Relaxed structures from a DFT study of interstitial Ru in InAlP2 (P-4m2)

They can include metastable forms and reference structures, such as a clean host or a free molecule. Learned potentials proposed many of the starting structures, and made any amorphous part.

A periodic cell (Al24In24P48Ru, charge -2), relaxed in r2SCAN with forces of up to 0.11 eV/Å left:
97
Lattice="0 8.0328 11.3876 8.0328 -12.0491 0 8.0328 12.0491 0" pbc="T T T"
In 4.012 -4.037 0.047
In 8.029 4.025 0.024
In 12.028 4.031 0.035
In 8.034 8.018 0.034
P 8.021 -10.028 1.548
P 8.013 -6.012 1.53
P 8.021 -2.007 1.524
P 12.037 -2.003 1.523
P 4.005 2.021 1.537
P 8.033 1.983 1.536
P 12.027 1.987 1.542
P 3.998 6.035 1.529
P 8.031 10.057 1.548
P 3.999 -1.989 1.551
P 8.035 6.021 1.581
P 11.993 6.016 1.601
Al 5.994 -6.024 2.834
Al 10.02 -6.02 2.825
Al 6.012 -2.011 2.833
Al 10.027 -2.024 2.823
Al 1.999 2.04 2.84
Al 6.021 2.008 2.829
Al 14.031 2.015 2.841
Al 6.013 6.025 2.832
Al 6.01 10.046 2.826
Al 10.026 1.985 2.873
Al 10.029 10.071 2.881
Al 9.989 6.02 2.989
P 6.012 -4.018 4.132
P 10.028 -4.022 4.128
P 6.018 0 4.133
P 10.033 -0.041 4.141
P 14.051 0.003 4.135
P 2.001 0.052 4.142
P 10.047 3.933 4.098
P 1.997 4.037 4.139
P 6.008 4.011 4.119
P 14.043 4.021 4.135
P 6.005 8.041 4.114
P 10.047 8.116 4.097
Ru 9.932 6.015 5.564
In 8.025 8.028 5.643
In 8.015 -4.018 5.682
In 4.009 -0.003 5.693
In 8.026 0.016 5.694
In 12.04 0.013 5.691
In 4.014 4.021 5.682
In 8.019 4.04 5.664
In 12.022 4.046 5.684
In 16.047 4.022 5.685
In 4.012 8.031 5.676
In 12.026 8.007 5.686
In 8.028 12.048 5.696
P 8.055 -6.024 7.239
P 8.02 -2.008 7.236
P 4.003 2.014 7.24
P 8.016 2.029 7.231
P 12.044 2.022 7.238
P 4 6.027 7.232
P 4.009 10.039 7.233
P 8.027 10.03 7.222
P 12.04 10.033 7.234
P 8.026 14.065 7.244
P 12.124 6.021 7.276
P 7.977 6.051 7.267
Al 10.038 6.032 8.393
Al 6.005 -2.003 8.535
Al 10.031 -2.007 8.53
Al 6.015 2.018 8.538
Al 10.028 2.029 8.52
Al 2.012 6.021 8.547
Al 6.024 6.019 8.504
Al 14.086 6.026 8.542
Al 6.028 10.036 8.526
Al 10.03 10.038 8.527
Al 6.014 14.063 8.54
Al 10.032 14.063 8.555
P 5.997 0.005 9.835
P 10.029 0.007 9.818
P 5.992 4.018 9.833
P 10.034 4.046 9.782
P 14.075 4.014 9.844
P 2.006 8.038 9.831
P 6.01 8.03 9.813
P 10.041 8.014 9.776
P 14.067 8.042 9.829
P 6.03 12.045 9.828
P 10.031 12.046 9.839
P 2.008 4.02 9.855
In 8.031 4.024 11.342
In 12.029 4.025 11.348
In 8.039 8.03 11.337
In 12.03 8.037 11.346
In 8.027 -4.004 11.386
In 8.017 0.007 11.373
In 4.024 8.037 11.381
In 4.011 12.058 11.367

A periodic cell (Al24In24P48Ru, charge -1, atomic moments summing to 0.8 μB), relaxed in r2SCAN:
97
Lattice="0 8.0328 11.3876 8.0328 -12.0491 0 8.0328 12.0491 0" pbc="T T T"
In 4.013 -3.999 0.011
In 8.032 -4.01 0.002
In 12.046 -3.998 0.011
In 3.989 -0.003 0.007
In 12.061 0 0.012
In 4.009 4.014 0.006
In 12.053 4.011 0.006
P 8.029 -6.039 1.526
P 4.011 2.004 1.547
P 8.03 2.019 1.54
P 4.008 6.03 1.545
P 12.046 6.028 1.543
P 8.027 6.061 1.526
P 8.029 -9.827 1.566
P 4.005 -1.999 1.56
P 8.027 -2.005 1.551
P 12.047 -1.998 1.562
P 12.051 2.004 1.551
P 8.019 9.869 1.59
Ru 8.065 12.091 2.491
Al 6.024 -6.042 2.841
Al 10.029 -6.042 2.843
Al 6.013 -2.003 2.843
Al 10.037 -2.004 2.844
Al 1.973 1.967 2.809
Al 6.017 2.01 2.834
Al 10.041 2.011 2.834
Al 14.092 1.972 2.809
Al 6.021 6.05 2.84
Al 10.031 6.053 2.84
Al 6.048 10.072 2.834
Al 9.998 10.089 2.823
P 6.024 -4.02 4.131
P 10.032 -4.02 4.133
P 6.024 0.005 4.138
P 10.033 0.005 4.138
P 2.012 3.999 4.131
P 6.029 4.026 4.122
P 10.034 4.027 4.122
P 14.05 3.996 4.128
P 6.013 8.049 4.145
P 10.04 8.056 4.138
P 6.065 12.053 4.187
P 9.988 12.051 4.201
In 8.03 -8.036 5.663
In 8.027 -4.017 5.687
In 4.006 0.001 5.69
In 8.028 0.015 5.688
In 12.053 0.006 5.679
In 4.007 4.029 5.664
In 8.031 4.032 5.68
In 12.054 4.03 5.668
In 4.017 8.029 5.686
In 8.031 8.035 5.674
In 12.034 8.032 5.676
In 8.026 12.048 5.812
P 8.025 -6.032 7.231
P 8.027 -2.002 7.232
P 4.019 2.028 7.221
P 8.027 2.027 7.239
P 12.041 2.023 7.219
P 4.024 6.021 7.231
P 8.026 6.032 7.241
P 12.031 6.029 7.228
P 4.022 10.04 7.23
P 12.04 10.031 7.234
P 8.027 9.998 7.287
P 8.028 14.1 7.281
Al 6.009 -2.004 8.513
Al 10.046 -2.004 8.51
Al 6.006 2.03 8.522
Al 10.048 2.03 8.52
Al 2.012 6.023 8.505
Al 6.018 6.03 8.54
Al 10.035 6.032 8.536
Al 14.038 6.029 8.509
Al 5.999 14.063 8.533
Al 10.057 14.062 8.532
Al 6.01 10.031 8.553
Al 10.045 10.031 8.551
P 5.991 0.014 9.787
P 10.073 0.016 9.785
P 2.039 4.023 9.803
P 6.024 4.024 9.837
P 10.04 4.026 9.833
P 14.019 4.023 9.803
P 2.021 8.03 9.786
P 6.011 8.028 9.846
P 10.044 8.028 9.845
P 14.035 8.038 9.798
P 6.019 12.052 9.832
P 10.042 12.052 9.831
In 8.031 -4.009 11.294
In 8.033 0.04 11.27
In 8.029 16.066 11.286
In 8.028 8.036 11.386
In 8.03 12.066 11.385

A periodic cell (Al24In24P48Ru, charge -1, atomic moments summing to 0.8 μB), relaxed in r2SCAN:
97
Lattice="0 8.0328 11.3876 8.0328 -12.0491 0 8.0328 12.0491 0" pbc="T T T"
In 4.024 0.016 0.018
In 12.039 0.014 0.014
In 4.025 4.007 0.003
In 8.031 8.062 0.008
P 8.014 2.022 1.448
P 8.03 -6.026 1.532
P 4.004 -2.024 1.52
P 8.021 -1.988 1.522
P 12.046 -2.017 1.526
P 4.016 6.033 1.534
P 8.031 6.044 1.542
P 12.041 6.03 1.531
P 8.026 -10.042 1.555
P 4.044 2.023 1.56
P 12.01 2.023 1.553
P 8.028 10.066 1.564
Al 6.019 -6.028 2.828
Al 10.036 -6.021 2.831
Al 6.013 -2.016 2.833
Al 10.026 -1.993 2.835
Al 2.023 2.008 2.836
Al 14.026 2.006 2.836
Al 6.018 6.043 2.839
Al 10.039 6.04 2.841
Al 6.002 10.058 2.845
Al 10.05 10.055 2.845
Al 6.071 2.027 2.889
Al 9.985 2.009 2.886
Ru 8.017 0.306 3.179
P 6.027 -4.03 4.123
P 10.033 -4.018 4.121
P 5.856 -0.045 4.064
P 10.224 -0.03 4.078
P 2.004 4.021 4.128
P 10.04 4.044 4.136
P 14.056 4.018 4.125
P 6.021 4.053 4.14
P 6.02 8.049 4.137
P 10.04 8.046 4.139
P 2.028 0.008 4.151
P 14.029 0.008 4.153
In 8.03 -8.013 5.681
In 8.031 -3.989 5.671
In 4.015 4.034 5.674
In 8.031 4.015 5.672
In 12.046 4.032 5.672
In 8.029 8.039 5.69
In 12.059 8.048 5.678
In 4.001 8.051 5.677
In 8.03 12.052 5.671
In 4.017 0.01 5.753
In 8.064 0.048 5.756
In 12.054 0.019 5.777
P 8.028 -6.001 7.232
P 8.035 -1.999 7.246
P 3.999 6.036 7.226
P 8.027 6.029 7.234
P 12.053 6.034 7.228
P 8.03 10.048 7.24
P 8.03 14.067 7.219
P 4.015 2.045 7.252
P 8.032 2.051 7.281
P 12.049 2.053 7.266
P 4.012 10.029 7.267
P 12.051 10.03 7.262
Al 6.028 -2.003 8.547
Al 1.999 6.04 8.534
Al 6.008 6.028 8.518
Al 10.042 6.028 8.52
Al 14.054 6.038 8.534
Al 6.022 10.04 8.54
Al 10.04 10.041 8.538
Al 6.032 14.075 8.533
Al 10.031 14.078 8.521
Al 10.033 -2.005 8.554
Al 6.018 2.025 8.55
Al 10.04 2.027 8.556
P 6.022 0.01 9.829
P 10.048 0.011 9.833
P 1.989 4.026 9.82
P 6.018 4.03 9.827
P 10.042 4.032 9.83
P 14.071 4.027 9.825
P 2.011 8.038 9.846
P 5.996 8.026 9.807
P 10.062 8.027 9.808
P 14.051 8.038 9.841
P 6.019 12.063 9.815
P 10.056 12.069 9.802
In 8.028 8.039 11.309
In 8.029 -4.007 11.384
In 8.033 -0.005 11.38
In 4.002 4.02 11.362
In 8.029 4.032 11.377
In 12.056 4.027 11.368
In 12.043 12.04 11.383
In 8.046 12.083 11.351

A periodic cell (Al24In24P48Ru, charge -1, atomic moments summing to 0.8 μB), relaxed in r2SCAN with forces of up to 0.18 eV/Å left:
97
Lattice="0 8.0328 11.3876 8.0328 -12.0491 0 8.0328 12.0491 0" pbc="T T T"
In 8.036 -8.023 0
In 4.005 -4.011 0.012
In 8.02 -4.011 0.004
In 12.046 -4.018 0.026
In 8.03 -0.006 0.009
In 12.048 -0.004 0.025
In 12.044 4.025 0.013
In 8.015 8.034 0.025
In 8.027 12.038 0.028
P 8.04 -10.027 1.548
P 4.013 2.008 1.548
P 8.025 -6.021 1.555
P 3.997 -2.002 1.558
P 8.023 -2.012 1.564
P 12.035 -2.009 1.574
P 8.036 2.006 1.556
P 12.047 2.016 1.565
P 4.016 6.011 1.561
P 8.034 6.013 1.558
P 12.039 6.03 1.563
P 8.007 10.038 1.578
Al 6.019 2.005 2.846
Al 14.069 2.032 2.847
Al 6.016 -6.015 2.853
Al 10.035 -6.027 2.852
Al 6.006 -2.01 2.851
Al 10.027 -2.012 2.861
Al 2.007 2.006 2.853
Al 10.034 2.011 2.861
Al 6.031 6.016 2.859
Al 10.029 6.035 2.865
Al 5.992 10.04 2.906
Al 10.02 10.039 2.861
P 6.008 -4.015 4.149
P 10.012 -4.023 4.147
P 1.989 0 4.148
P 6.015 -0.002 4.143
P 10.023 -0.002 4.148
P 14.069 0.038 4.104
P 6.018 4.007 4.149
P 14.051 4.032 4.149
P 6.029 8.009 4.111
P 2.001 4.016 4.151
P 10.036 4.021 4.157
P 10.015 8.037 4.161
In 8.012 -4.013 5.709
In 3.999 -0.006 5.694
In 8.02 -0.006 5.705
In 12.043 -0.018 5.668
In 4.01 4.021 5.705
In 8.022 4.014 5.703
In 12.045 4.01 5.71
In 16.056 4.023 5.702
In 3.989 8.027 5.672
In 8.007 8.018 5.744
In 12.027 8.036 5.702
In 8.015 12.06 5.73
Ru 5.833 9.998 6.01
P 4.002 2.003 7.246
P 12.038 1.992 7.238
P 3.997 6.029 7.248
P 8.02 -6.022 7.258
P 7.998 -2.01 7.259
P 8.024 2.003 7.254
P 8.021 6.004 7.268
P 12.036 6.026 7.255
P 8.097 10.043 7.267
P 12.059 10.04 7.252
P 8.021 14.074 7.258
P 3.974 10.042 7.389
Al 9.999 -2.014 8.544
Al 6.009 2.008 8.545
Al 10.038 2.005 8.543
Al 6.048 10.036 8.531
Al 10.056 10.038 8.537
Al 6.009 14.046 8.548
Al 6.009 -2.008 8.554
Al 1.997 6.023 8.554
Al 6.005 6.037 8.551
Al 10.032 6.025 8.561
Al 14.042 6.025 8.557
Al 10.029 14.054 8.553
P 6.019 0.004 9.845
P 10.036 -0.001 9.835
P 6.009 4.016 9.84
P 14.045 4.011 9.845
P 1.991 8.03 9.847
P 6.039 8.032 9.848
P 6.044 12.046 9.837
P 10.05 12.045 9.841
P 1.993 4.014 9.852
P 10.039 4.009 9.851
P 10.047 8.035 9.852
P 14.053 8.034 9.853
In 4.023 8.037 11.376
In 4.031 12.044 11.368
In 8.034 12.049 11.384

A periodic cell (Al12In12P24Ru, charge +2), relaxed in HSE06:
49
Lattice="-4.0164 -8.0328 -5.6938 4.0164 -8.0328 5.6938 -8.0328 4.0164 5.6938" pbc="T T T"
P -3.92 -6.155 -4.098
Al -6.005 -6.104 -2.855
Al -2.009 -10.184 -2.7
Al -1.999 -5.9 -2.705
P -5.885 -4.03 -1.652
P -2.043 -8.051 -1.596
P -2.009 -12.158 -1.457
P -6.093 -8.026 -1.49
P -1.981 -3.921 -1.469
In -7.846 -4.022 -0.168
In -4.076 -8.037 0.001
In -3.996 -4.002 0.055
P -0.019 -10.055 1.5
P -4.04 -10.048 1.548
P -4.058 -6.033 1.544
P -0.051 -6.013 1.528
P -8.142 -5.923 1.569
Ru -10.067 -4.019 1.555
P -8.133 -2.103 1.561
P -4.04 -1.993 1.574
P 0.083 -1.886 1.616
Al -2.014 -10.014 2.808
Al -6.066 -5.978 2.846
Al 1.968 -6.028 2.806
Al -6.038 -10.014 2.868
Al -2.053 -6.024 2.853
Al -6.062 -2.051 2.855
Al -2.021 -1.957 2.877
P -6.057 -8.005 4.122
P -2.062 -8.042 4.149
P 1.841 -8.042 4.073
P -2.006 -4 4.119
P -6.062 -0.022 4.131
P -6.019 -12.043 4.228
P -6.009 -4.016 4.161
In 3.825 -8.038 5.511
In -7.988 -8.105 5.726
In -4.078 -8.055 5.691
In -0.096 -8.026 5.733
In -8.016 -4.007 5.658
In -3.992 -4.01 5.695
In -0.046 -4.032 5.719
In -4.107 0.022 5.727
In -7.983 0.065 5.749
P -4.008 -6.037 7.241
P -0.005 -6.022 7.274
P -4.028 -2.003 7.257
Al -6.043 -6.032 8.487
Al -2.014 -6.041 8.575

A periodic cell (Al12In12P24Ru, charge +1, net moment 1 μB), relaxed in HSE06:
49
Lattice="-4.0164 -8.0328 -5.6938 4.0164 -8.0328 5.6938 -8.0328 4.0164 5.6938" pbc="T T T"
P -3.908 -6.149 -4.09
Al -5.989 -6.102 -2.86
Al -2.005 -10.121 -2.652
Al -1.993 -5.935 -2.663
P -5.939 -4.044 -1.618
P -6.077 -8.02 -1.48
P -2.017 -8.025 -1.453
P -1.989 -12.13 -1.447
P -1.987 -3.937 -1.442
In -7.995 -4.031 -0.222
In -4.059 -8.016 0.038
In 0.015 -8.02 0.054
In -4.026 -4.005 0.061
In 0.054 -3.935 0.075
P 0.004 -10.076 1.546
P -4.022 -10.044 1.543
P -8.151 -2.108 1.549
P -4.067 -6.016 1.582
P -0.032 -5.984 1.573
P -8.157 -5.918 1.567
Ru -10.063 -4.015 1.636
P -4.042 -1.994 1.585
P 0.088 -1.888 1.631
Al -6.055 -10.009 2.777
Al -2.008 -10.036 2.827
Al -6.098 -5.972 2.846
Al 1.986 -6.013 2.832
Al -6.09 -2.051 2.836
Al -2.048 -6.018 2.871
Al -2.008 -1.949 2.874
P -6.044 -12.061 3.998
P -6.071 -8.026 4.091
P 1.916 -8.042 4.09
P -2.006 -3.991 4.131
P -6.081 -0.012 4.104
P -2.045 -8.051 4.15
P -6.052 -4.008 4.169
In -7.972 -8.115 5.748
In -4.09 -8.098 5.661
In -0.047 -8.051 5.705
In -4.018 -4.011 5.674
In -0.032 -4.03 5.717
In -4.121 0.061 5.697
P -4.037 -6.063 7.184
P 0.02 -6.047 7.239
P -4.058 -1.982 7.204
Al -2.025 -6.074 8.468
Al -6.021 -6.045 8.517
In -4.074 -4.029 11.185

A periodic cell (Al12In12P24Ru, net moment 2 μB), relaxed in HSE06:
49
Lattice="-4.0164 -8.0328 -5.6938 4.0164 -8.0328 5.6938 -8.0328 4.0164 5.6938" pbc="T T T"
Al -6.002 -6.071 -2.877
Al -2 -10.114 -2.752
Al -1.987 -5.951 -2.758
P -5.953 -4.031 -1.613
P -1.994 -12.102 -1.499
P -6.04 -8.037 -1.537
P -2.005 -8.033 -1.505
P -1.988 -3.969 -1.498
In -7.952 -4.018 -0.13
In -8.055 -7.992 0.005
In -4.028 -8.026 -0.003
In -4.008 -4.016 0.028
P 0.01 -10.057 1.531
P -4.017 -10.039 1.539
P 0 -6.017 1.544
P 0.043 -14.115 1.567
P -8.057 -5.982 1.559
P -4.023 -6.029 1.556
Ru -10.046 -4.017 1.624
P -8.049 -2.042 1.55
P -4.019 -2.004 1.555
P 0.029 -1.96 1.577
Al -6.032 -10.03 2.819
Al -1.997 -10.032 2.819
Al -6.042 -6.009 2.839
Al -2.009 -6.022 2.844
Al -6.039 -2.013 2.836
Al -1.997 -1.994 2.841
P -6.023 -12.056 4.078
P -6.029 -8.033 4.124
P -2.021 -8.037 4.131
P 1.938 -8.039 4.086
P -6.022 -4.011 4.139
P -2.005 -4.012 4.135
P -6.035 0 4.137
In -7.995 -8.085 5.721
In -4.032 -8.072 5.684
In -0.029 -8.042 5.695
In -8.015 -4.015 5.694
In -4.013 -4.015 5.68
In -0.014 -4.023 5.702
In -7.999 0.042 5.735
P -4.019 -6.041 7.208
P 0.001 -6.036 7.235
P -4.024 -1.996 7.215
Al -6.02 -6.041 8.511
Al -2.017 -6.046 8.514
Al -6.026 -1.999 8.515
In -4.092 -4.026 11.254

A periodic cell (Al12In12P24Ru, charge -1, net moment 1 μB), relaxed in HSE06:
49
Lattice="-4.0164 -8.0328 -5.6938 4.0164 -8.0328 5.6938 -8.0328 4.0164 5.6938" pbc="T T T"
Ru -3.836 -7.994 -3.194
Al -2.058 -9.959 -2.893
Al -5.979 -6.073 -2.853
P -2.041 -11.996 -1.592
P -2.035 -4.06 -1.587
P -5.982 -8.055 -1.49
P -2.048 -8.022 -1.458
P -6.034 -4.057 -1.521
In -3.996 -12.065 0.012
In -8.021 -8.019 0.028
In -8.045 -4.02 0.015
In -4.003 -4.018 -0.003
In -4.01 -8.03 0.121
In -0.021 -8.013 0.054
P -0.006 -10.075 1.538
P -0.013 -5.962 1.548
P -0.024 -13.864 1.55
P -4.007 -10.082 1.592
P -8.04 -6.01 1.573
P -4.013 -5.982 1.6
P -0.057 -2.158 1.588
P -8.031 -2.014 1.552
P -4.011 -2.021 1.561
Al -6.028 -10.059 2.846
Al 1.989 -10.076 2.844
Al 1.983 -5.991 2.849
Al -10.075 -2.068 2.785
Al -6.021 -2.021 2.842
Al -1.991 -10.086 2.878
Al -6.028 -5.996 2.862
Al -1.999 -6.013 2.885
Al -2.004 -2.017 2.868
P -6.01 -12.07 4.115
P -5.989 -8.03 4.115
P 1.993 -8.034 4.101
P -5.993 -0.012 4.13
P -1.984 -8.051 4.153
P -6.047 -4.005 4.18
P -2.018 -4.022 4.195
In -8.045 -7.998 5.58
In -8.048 0.011 5.602
In -4.001 -8.046 5.697
In 0.033 -8.05 5.711
In -4.028 -4.024 5.719
P -4.027 -6.041 7.251
P 0.022 -6.046 7.251
P -4.033 -2.01 7.258
Al -1.995 -6.043 8.52
In -4.019 -3.998 11.312

A periodic cell (Al12In12P24Ru, charge -2), relaxed in HSE06 with forces of up to 0.12 eV/Å left:
49
Lattice="-4.0164 -8.0328 -5.6938 4.0164 -8.0328 5.6938 -8.0328 4.0164 5.6938" pbc="T T T"
Al -6.046 -6.035 -2.879
P -1.985 -4.06 -1.587
P -6.049 -4.029 -1.553
P -1.975 -12.07 -1.516
P -2.001 -8.061 -1.528
P -6.018 -8.04 -1.54
In -3.995 -4 -0.059
In -3.992 -12.046 0.034
In -8.022 -8.054 0.024
In -4.007 -8.045 0.017
In -8.055 -4.044 0
In -0.009 -0.053 0.053
P 0.006 -10.103 1.541
P -8.03 -6.031 1.541
P -3.99 -5.989 1.515
P -3.971 -2.011 1.531
P -0.042 -14.1 1.64
P -4.044 -10.038 1.587
P 0.006 -6.064 1.555
P 0.018 -2.076 1.567
P -7.977 -2.036 1.609
Al -2.011 -10.054 2.844
Al -6.008 -5.914 2.799
Al -10.026 -2.074 2.786
Al -5.999 -1.985 2.807
Al -10.022 -6.046 2.867
Al -2.006 -6.045 2.861
Al 2.017 -6.04 2.869
Al -1.983 -2.022 2.858
Al -6.039 -10.008 2.976
P -6.029 -7.893 4.014
P -6.063 -12.062 4.098
P -2.051 -8.054 4.159
P 2.018 -8.058 4.153
P -6.002 -3.959 4.156
P -1.997 -4.031 4.169
P -6.002 -0.003 4.154
In -7.928 -8.135 5.69
In -4.132 -8.116 5.685
In -0.01 -8.029 5.676
In -8.022 -4.071 5.7
In -4.007 -4.041 5.734
In -8.03 -0.046 5.678
Ru -6.041 -10.274 5.936
P -4.03 -6.074 7.23
P -0.049 -6.039 7.247
P -4.008 -2.019 7.269
Al -6.019 -6.051 8.536
Al -2.041 -6.009 8.577

A periodic cell (Al12In12P24Ru, charge +4), relaxed in HSE06 with forces of up to 0.14 eV/Å left:
49
Lattice="-4.0164 -8.0328 -5.6938 4.0164 -8.0328 5.6938 -8.0328 4.0164 5.6938" pbc="T T T"
P -3.896 -6.152 -4.107
Al -5.978 -6.082 -2.873
Al -1.988 -10.241 -2.728
Al -1.985 -5.864 -2.721
P -2.022 -8.071 -1.659
P -5.866 -4.021 -1.669
P -2.008 -12.197 -1.455
P -6.063 -8.012 -1.524
P -1.958 -3.908 -1.465
In -7.824 -4.036 -0.176
In -4.067 -8.029 0.018
In -3.98 -3.997 0.044
P -4.016 -10.051 1.534
P 0 -10.074 1.493
P -4.054 -6.023 1.538
P -0.046 -6.018 1.513
P -8.126 -5.926 1.565
Ru -10.039 -4.014 1.588
P -8.123 -2.117 1.551
P -4.017 -1.986 1.56
P 0.104 -1.89 1.588
Al -1.988 -10.011 2.812
Al -6.06 -5.986 2.837
Al -2.047 -6.032 2.843
Al -6.033 -2.047 2.829
Al -2.003 -1.951 2.846
Al -6.022 -10.001 2.869
P 1.853 -8.055 4.056
P -6.034 -8 4.107
P -2.048 -8.042 4.137
P -6.008 -4.014 4.135
P -2.006 -3.993 4.089
P -6.032 -0.022 4.098
P -6.002 -12.03 4.22
In 3.837 -8.027 5.508
In -7.968 -8.11 5.71
In -4.065 -8.051 5.689
In -0.082 -8.019 5.721
In -7.985 -4.029 5.691
In -3.983 -4.011 5.706
In -0.049 -4.032 5.706
In -4.074 0.017 5.725
In -7.94 0.052 5.737
P -3.982 -6.039 7.23
P -4.014 -2.003 7.239
P 0.022 -6.013 7.264
Al -6.012 -6.036 8.482
Al -6.049 -2.033 8.489
Al -1.985 -6.024 8.568

A periodic cell (Al12In12P24Ru, charge +3, net moment 1 μB), relaxed in HSE06:
49
Lattice="-4.0164 -8.0328 -5.6938 4.0164 -8.0328 5.6938 -8.0328 4.0164 5.6938" pbc="T T T"
P -3.925 -6.153 -4.101
Al -6.013 -6.096 -2.856
Al -1.993 -10.224 -2.703
Al -2.012 -5.865 -2.704
P -5.879 -4.026 -1.657
P -2.042 -8.058 -1.628
P -6.08 -8.021 -1.499
P -1.98 -3.903 -1.457
P -2.022 -12.181 -1.445
In -7.835 -4.033 -0.171
In -4.093 -8.03 0.029
In -3.999 -3.997 0.059
P -4.033 -10.053 1.546
P -0.021 -10.065 1.508
P -4.059 -6.024 1.546
P -0.059 -6.017 1.528
P -8.137 -5.926 1.567
Ru -10.064 -4.018 1.591
P -8.147 -2.111 1.557
P -4.038 -1.99 1.571
P 0.094 -1.883 1.603
Al -2.014 -10.008 2.817
Al -6.062 -5.981 2.848
Al 1.969 -6.036 2.804
Al -6.056 -2.055 2.846
Al -6.035 -10.005 2.868
Al -2.06 -6.025 2.858
Al -2.025 -1.953 2.87
P -6.054 -8.003 4.119
P 1.828 -8.044 4.068
P -2.013 -3.994 4.107
P -6.053 -0.03 4.12
P -6.021 -12.038 4.237
P -2.061 -8.041 4.153
P -6.02 -4.016 4.154
In 3.81 -8.026 5.507
In -7.985 -8.097 5.714
In -4.079 -8.04 5.688
In -0.103 -8.022 5.741
In -7.997 -4.021 5.686
In -3.994 -4.009 5.696
In -0.063 -4.032 5.719
In -4.097 0.006 5.721
In -7.967 0.05 5.741
P -4.004 -6.031 7.243
P -0.006 -6.016 7.273
P -4.028 -2.008 7.257
Al -6.036 -6.029 8.488
Al -2.008 -6.043 8.576

A periodic cell (Al12In12P24Ru), relaxed in HSE06 with forces of up to 0.12 eV/Å left:
49
Lattice="-4.0164 -8.0328 -5.6938 4.0164 -8.0328 5.6938 -8.0328 4.0164 5.6938" pbc="T T T"
P -3.86 -6.156 -4.045
Al -5.954 -6.088 -2.857
Al -1.98 -10.112 -2.615
Al -1.968 -5.916 -2.628
P -6.027 -4.048 -1.566
P -6.05 -8.015 -1.487
P -1.947 -12.129 -1.423
P -1.968 -8.001 -1.408
P -1.982 -3.921 -1.4
In -8.222 -4.036 -0.286
In -4.018 -7.987 0.028
In 0.034 -8.022 0.104
In -4.061 -4 0.056
In 0.067 -3.896 0.106
P -3.97 -10.023 1.513
P 0.041 -10.099 1.571
P -4.065 -6.005 1.596
P 0.011 -5.968 1.599
P -8.182 -5.91 1.565
P -8.174 -2.117 1.552
P -4.033 -1.996 1.592
Ru -10.059 -4.007 1.714
P 0.136 -1.868 1.668
Al -6.048 -9.979 2.653
Al -1.982 -10.058 2.843
Al -6.121 -5.974 2.829
Al -6.109 -2.049 2.819
Al -2.024 -6.019 2.866
Al -1.973 -1.945 2.863
P -6.042 -12.086 3.676
P -6.07 -8.05 4.055
P -1.998 -8.056 4.145
P 2.061 -8.047 4.125
P -1.986 -3.992 4.13
P -6.097 0.001 4.078
P -6.064 -4.009 4.16
In -7.833 -12.063 5.44
In -4.08 -8.158 5.618
In -4.019 -4.014 5.649
In 0.043 -8.085 5.663
In -0.004 -4.035 5.718
In -4.122 0.11 5.659
In -7.932 -8.153 5.777
P -4.058 -6.101 7.11
P -4.077 -1.954 7.137
P 0.073 -6.085 7.193
Al -2.017 -6.139 8.328
Al -5.983 -6.045 8.536
Al -6.003 -1.999 8.552

A periodic cell (Al12In12P24Ru, charge +2), relaxed in DD-RSH-CAM:
49
Lattice="-4.0164 -8.0328 -5.6938 4.0164 -8.0328 5.6938 -8.0328 4.0164 5.6938" pbc="T T T"
P -3.917 -6.156 -4.097
Al -6.002 -6.104 -2.857
Al -2.009 -10.185 -2.696
Al -1.998 -5.899 -2.702
P -5.876 -4.031 -1.663
P -2.042 -8.051 -1.596
P -2.009 -12.161 -1.461
P -6.093 -8.026 -1.496
P -1.98 -3.919 -1.474
In -7.839 -4.022 -0.17
In -4.076 -8.038 0.002
In -3.995 -4.002 0.056
P -0.02 -10.055 1.504
P -0.053 -6.013 1.534
P -4.042 -10.048 1.555
P -4.06 -6.034 1.551
P -8.145 -5.923 1.571
Ru -10.066 -4.019 1.56
P -8.135 -2.104 1.563
P -4.04 -1.992 1.581
P 0.085 -1.884 1.619
Al -2.014 -10.013 2.807
Al -6.07 -5.978 2.845
Al 1.967 -6.029 2.804
Al -6.038 -10.016 2.871
Al -2.054 -6.024 2.854
Al -6.064 -2.051 2.854
Al -2.018 -1.957 2.876
P -6.057 -8.005 4.115
P -2.064 -8.042 4.143
P 1.833 -8.043 4.063
P -2.005 -3.999 4.111
P -6.062 -0.023 4.124
P -6.019 -12.043 4.23
P -6.008 -4.016 4.154
In 3.818 -8.039 5.509
In -7.987 -8.106 5.727
In -4.079 -8.055 5.691
In -0.099 -8.025 5.734
In -8.015 -4.006 5.659
In -3.99 -4.01 5.695
In -0.047 -4.031 5.72
In -4.107 0.021 5.727
In -7.981 0.066 5.751
P -4.006 -6.036 7.247
P -0.005 -6.021 7.281
P -4.027 -2.004 7.263
Al -6.043 -6.032 8.485
Al -2.013 -6.039 8.578

A periodic cell (Al12In12P24Ru, charge +1, net moment 1 μB), relaxed in DD-RSH-CAM with forces of up to 0.12 eV/Å left:
49
Lattice="-4.0164 -8.0328 -5.6938 4.0164 -8.0328 5.6938 -8.0328 4.0164 5.6938" pbc="T T T"
P -3.908 -6.148 -4.09
Al -5.987 -6.103 -2.862
Al -2.005 -10.118 -2.652
Al -1.992 -5.939 -2.664
P -5.929 -4.044 -1.629
P -1.989 -12.128 -1.454
P -6.076 -8.02 -1.486
P -2.015 -8.025 -1.45
P -1.986 -3.939 -1.449
In -7.983 -4.031 -0.222
In -4.059 -8.017 0.042
In 0.017 -8.02 0.058
In -4.024 -4.005 0.062
In 0.053 -3.936 0.075
P -8.149 -2.107 1.55
P 0.005 -10.077 1.552
P -4.025 -10.045 1.551
P -4.069 -6.016 1.589
P -0.033 -5.984 1.58
P -8.157 -5.92 1.568
Ru -10.062 -4.015 1.631
P -4.042 -1.994 1.591
P 0.087 -1.889 1.632
Al -6.056 -10.012 2.783
Al -2.008 -10.035 2.826
Al -6.101 -5.972 2.846
Al 1.986 -6.011 2.832
Al -6.091 -2.051 2.836
Al -2.049 -6.018 2.872
Al -2.007 -1.949 2.873
P -6.045 -12.062 4.006
P -6.072 -8.025 4.085
P -2.045 -8.05 4.143
P 1.908 -8.042 4.08
P -2.005 -3.99 4.124
P -6.082 -0.013 4.097
P -6.052 -4.008 4.163
In -7.972 -8.113 5.747
In -4.09 -8.096 5.66
In -0.05 -8.05 5.706
In -4.017 -4.011 5.673
In -0.032 -4.029 5.717
In -4.121 0.059 5.696
P -4.035 -6.063 7.19
P 0.019 -6.046 7.246
P -4.057 -1.983 7.21
Al -2.025 -6.071 8.472
Al -6.021 -6.046 8.516
In -4.086 -4.03 11.187
